Calculated properties

r2SCAN+rVV10 run on P21/c monoclinic phase of Hf0.5Zr0.5O2 with Zn dopants at 3.12% of cation sites and charge-neutralizing O vacancies at 1.56% of sites, clamped to the polar phase's (001) plane at +2% biaxial strain, in its own lowest orientation, one quasi-random Zr16Hf15ZnO63 cell finished: (σxx + σyy)/2 with z along the plane normal, tensile positive = -0.1 GPa